Computed values

According to optB88-vdW, the V_Te^0 defect (next to 1 Hf and 2 Nb) in a sheet of Hf2NbTe6 (supercell of 27 atoms) (remark: doubtful: the result may have an error that comes from the set-up or the analysis) has an electron work function of 4.8 eV. According to r2SCAN-L, the Ag_Ir defect (11-fold site) in Mg2Ta2Ir3 [R-3m, no. 166] (substituted fraction x = 1/12) has an electronic density of states near the Fermi level (within about 0.4 eV) of 0.408 states/eV per atom.